First-principles data

Crystal & Space group & Functional & Remark & Energy of formation [eV per atom] \\
\hline
Ti$_{2}$TaMoSi$_{4}$ & Pmm2, no. 25 & HSE06 & doubtful: it includes the strain energy of another functional's geometry & -0.39 \\